Task: estimate the r²SCAN+D3 result for amorphous As24Ge11.5Te56.1Se8.4 (remark: a learned potential made the glass).
Answer: per-atom formation energy 0.0644 eV atom⁻¹

Task: estimate the r2SCAN meta-GGA result for amorphous Mg36Si30Al29Ti5 oxide (remark: a learned potential made the glass).
Answer: per-atom formation energy -3.001 eV atom⁻¹

Task: estimate the r2SCAN meta-GGA result for amorphous La50Al35Si15 oxide (remark: a learned potential made the glass).
Answer: per-atom formation energy -3.408 eV atom⁻¹

Task: estimate the r²SCAN+D3 result for a-S₄₆As₂₇Si₂₀Ge₇ (remark: a learned potential made the glass).
Answer: per-atom formation energy -0.329 eV atom⁻¹

Task: estimate the r²SCAN+D3 result for a-Se₃₈.₁Te₂₆.₄As₂₄Ge₁₁.₅ (remark: a learned potential made the glass).
Answer: per-atom formation energy -0.0227 eV atom⁻¹

Task: estimate the r2SCAN meta-GGA result for a-Al₂O₃-La₂O₃-SiO₂-Ta₂O₅ (30.5 mol% SiO₂, 15.3 mol% La₂O₃ and 11.9 mol% Ta₂O₅, balance Al₂O₃) (remark: a learned potential made the glass).
Answer: per-atom formation energy -3.186 eV atom⁻¹

Task: estimate the r2SCAN meta-GGA result for a-Al₂O₃-La₂O₃-SiO₂-Ta₂O₅ (31.2 mol% SiO₂, 21.9 mol% La₂O₃ and 12.7 mol% Ta₂O₅, balance Al₂O₃) (remark: a learned potential made the glass).
Answer: per-atom formation energy -3.246 eV atom⁻¹

Q: What does r²SCAN+D3 give for a-Se₆₄.₅Sb₂₄Ge₁₁.₅ (remark: a learned potential made the glass)?
A: The per-atom formation energy is -0.178 eV atom⁻¹.

Task: estimate the r²SCAN+D3 result for a-Se₇₆Ge₁₈Si₆ (remark: a learned potential made the glass).
Answer: per-atom formation energy -0.157 eV atom⁻¹

Q: What does r²SCAN+D3 give for a-S₄₂Ge₄₀As₁₈ (remark: a learned potential made the glass)?
A: The per-atom formation energy is -0.113 eV atom⁻¹.